- β-Si3N4(10-10) with NH2 and NH coverages of 4.5 and 4.5 nm⁻², etch step (*N)3Si(NH2) + HF(g) + NH3(g) → (*N)3SiF + NH3(g) + NH3(g) (HF replacing NH2, with NH3 as the proton's relay), 1.32 nm² surface cell: HSE06-D3(BJ)//r2SCAN+rVV10 with a CCSD(T) cluster correction (remark: not checked against measurements; a proton is already shared or passed in the adsorbed state) E(slab with both reactants co-adsorbed) − E(slab) − ΣE(isolated molecules) -1.22 eV
- silanol-terminated SiO2(101) in the α-cristobalite structure, α_OH = 4.9 OH/nm² (single silanols only), reaction O-Mn(C5H5)* + H2O + H2O → O-Mn(OH)* + CpH + H2O (co-reactant's ligand exchange; following O-H* + MnCp2 → O-Mn(C5H5)* + CpH; the grafted Mn is bonded to one O and one OH of the surface), 1.63 nm² surface cell: ωB97M-V//r2SCAN+rVV10 (remark: not checked against measurements; the reference surface isn't in its lowest form; the reference surface relaxed to a lower form) coadsorption energy E_co-ads of both molecules before they react, negative if bound -1.67 eV